According to DFT (r2SCAN), the (11-2) surface of Mg6Pt5H7 (C2/m) has a surface energy of 0.85 J/m².
According to DFT (r2SCAN), Zr3MnFe8 (R3m) has a shear modulus of 85 GPa and a Young's modulus of 212 GPa.
According to hybrid DFT (HSE06), TlCuCd2Sb2Se4S2 (I-42m) has a computed band gap of 1.81 eV.
At the r2SCAN+U level, pseudobrookite Fe2TiO5 shows a shear modulus of 73 GPa and a Young's modulus of 193 GPa.
According to DFT (r2SCAN), Ba2OsH6 (Fm-3m) has a volume of 14.5 Å³ per atom.
At the r2SCAN+rVV10 level, (NO)(PF6) (R3) shows a density of 2.81 g/cm³, an energy above competing phases of -27 meV/atom and a cohesive energy of 3.96 eV/atom.
According to DFT (r2SCAN), the (100) surface plane of Mg4B6O12Te (I-43m) has a surface energy of 1.37 J/m².
At the r2SCAN+U level, VO2 (Pbca) shows a shear modulus of 96.5 GPa and a Young's modulus of 252 GPa.
According to perturbation theory (r2SCAN), CsCu3O2 (P-3m1) (temperature: 900, bands: hse06, carriers: electrons, doping: 19) has an electronic permittivity, as AMSET was given it of 4.5.
According to DFT (r2SCAN), AgIr3O8 (C2/m) has a shear modulus of 91 GPa and a Young's modulus of 242 GPa.
According to r2SCAN+U, La2Cu2O5 (Pbam) has a largest atomic moment of 0.60 μB, a magnetisation of 0.00 T and a lead of parallel spins over the best other order of -137 meV per magnetic atom.
According to DFT (r2SCAN), Ba3V2S8 (I-43d) has a formation energy of -1.69 eV per atom.